DFT results

[r²SCAN+SOC] MoTeSe (space group Cm) (remark: doubtful): electron band mass = 0.65 m₀
[PET-OMat-S (machine-learned potential)] La2CuSiAl6 (space group P4mm) (remark: without LO-TO splitting): highest optical phonon frequency at Γ = 365 cm^-1
[PBEsol] CsNaCl2 (space group P4/nmm): mean atomic volume = 32.3 Å3/atom
[HSE06] Si4SeS5O2 (space group P1) (remark: doubtful: it includes the strain energy of another functional's geometry): ΔE_mix vs. C2 Si2S3O and C2 Si2Se3O = 2.604 meV/atom
[r²SCAN+rVV10] Sn4TiS4Se6 (space group P3m1), +2.25% biaxial strain parallel to (0001): strain energy = 10.58 meV/atom, avg. in-plane stress (+ = tension) = 2.994 GPa
[r²SCAN+SOC] BaSrLa2Zn4Si4 (space group C2/m): density of electronic states g(E) within roughly 0.4 eV on either side of the Fermi level = 0.398 states/eV per atom
[HSE06] Gd3Sc3TeO12 (space group R3): calculated VBM–CBM gap = 5.08 eV
[OFR2] Bi4O4TeS (space group Cmmm): electron band mass = 0.16 m₀